Simulation summary

| formula | symmetry | case | theory | remark | result |
|---|---|---|---|---|---|
| interstitial O in amorphous In-Ga-Zn-O with an In:Ga:Zn atomic ratio of 10:1:1 | - | at a site where it rests at charge 0 as a peroxide ion, with O bonded to In at 2.12 Å, Ga at 2.15 Å, and O bonded to In at 2.17 Å, In at 2.18 Å, Fermi level at the conduction band minimum, against ½O2 | HSE06 | a learned potential made the glass; not checked against measurements, and a related check on crystals missed; a single hole may be bound too weakly; one site in one model; a lower form of another sort isn't counted | defect formation energy, q = -1 0.53 eV |
| amorphous InGaZnO4 | - | Ga atom (bonded to 4 O; 2.83 Å from the defect) at interstitial H (charge -1; as H on metal; nearest metals Ga at 1.6 Å, Zn at 2.0 Å, Ga at 2.8 Å, In at 3.0 Å and Ga at 3.3 Å) | HSE06 on r2SCAN geometries | such values missed their lab check; a learned potential made the glass; usually not the lowest form at this charge; includes a lasting rearrangement of the glass | ⁷¹Ga quadrupole coupling C_Q (eQV_zz/h) -18.0 MHz |
| diamond cubic Si | Fd-3m | interstitial Nb, charge +1, spin 1, about C3v symmetry, nucleus: Si with 4 Si at 2.35 to 2.36 Å, 5.95 Å from the atom with the most spin, mean of 6 alike | HSE06 | sensitive to the k-mesh; the isotropic part lacks core polarization | isotropic ²⁹Si hyperfine parameter A_iso -3.42 MHz; anisotropic part b of the silicon-29 hyperfine interaction (where A∥ = a + 2b) -0.47 MHz |
| AgTaO3 with the perovskite structure | - | stress-free, space group R-3c, pseudocubic axes a ≤ b ≤ c | PBEsol | the same calculation in PBEsol on the r2SCAN+rVV10 structure missed its lab check | ion-clamped dielectric constant in the a direction 6.93; relative permittivity at optical frequencies for E ∥ b 6.93; ε^∞_cc 6.98 |
| NbNiB | Cmcm, #63 | r2SCAN structure, axes c < a < b | r2SCAN + SOC + Boltzmann transport with a constant relaxation time | the same calculation in r2SCAN missed its lab check on Hall coefficients for a constant mean free path; the mean Hall coefficient's sign depends on the scattering that is assumed; so anisotropic that a polycrystal's value can lie far from the mean | ordinary low-field Hall coefficient RH for B ∥ a at 295 K (negative for electrons) -0.259 ×10⁻¹⁰ m³/C; ordinary RH at 295 K (H ∥ b, low-field limit, negative if electron-like) -1.06 ×10⁻¹⁰ m³/C; ordinary Hall resistivity per unit field ρH/B at 295 K for weak B along c (negative for electron-like conduction) -1.30 ×10⁻¹⁰ m³/C; 295 K ordinary Hall coeff. (low field, avg. over directions, − for electrons, + for holes) -0.873 ×10⁻¹⁰ m³/C |
| splitting of an adsorbed C2H6 molecule into 2 CH3 adspecies on Mo(110) | - | - | RPBE//rev-vdW-DF2 | only an estimate, as no saddle converged | transition-state energy referenced to the vapor-phase reactant 1.96 eV |
| adsorbate-free Ru(0001) | - | C atom (in CH3; bonded to 3 H, and to 3 Ru of the surface) of reacted AlMe2Cl (split into CH3Al (on Ru), CH3 (on Ru) and Cl (on Ru)), coverage 0.99 per nm² | r2SCAN ΔSCF on r2SCAN+rVV10 geometries | its lab check passed, but had no case like this; other products may be lower | C 1s binding energy (referenced to the Fermi level, calibrated to one measured line) 284.11 eV |
| the gas-phase dissociation CuCp(CO)⁺ → CuCp + CO⁺ | - | - | ωB97M-V//ωB97X-D3(BJ) | not checked against measurements | dissociation energy D_0 8.20 eV |
| bilayer PtSe2 stacked AbC AcB with one layer rotated in plane by 180° | - | sites lettered from the bottom, anions in capitals | HSE06 on r2SCAN+rVV10 geometries | not checked against measurements | theoretical E_gap 1.22 eV |
| beta-Si3N4 | P63/m, #176 | osmium-on-silicon substitution (OsSi), net spin 2 μB at charge -4 and 1 μB at charge -5, in a metastable form at charge -4 | HISS | one charge is never the lowest (negative U); an unsure charge correction; such barriers missed their lab check, and real ones can be far lower | Marcus barrier for electron capture in charge state -4 0.36 eV |
| charge-compensated Co-doped tetragonal ZrO2 (P42/nmc) with Co on 9.38% of cation sites and vacancies on 4.69% of O sites | - | stress-free, one quasi-random Zr29Co3O61 cell | HSE06 | not checked against measurements; the tetragonal cell is distorted, and is tetragonal only on average | shortest cell edge in the pseudocubic setting 5.072 Å; second-longest pseudocubic lattice parameter 5.073 Å; longest pseudocubic lattice constant 5.144 Å |
| CH3NC(CH3)NCHO* dissociation to CH3NC(CH3)NCO* + H* at the (111) surface of copper | - | - | rev-vdW-DF2 | not checked against measurements | reaction energy with each species adsorbed separately 0.73 eV |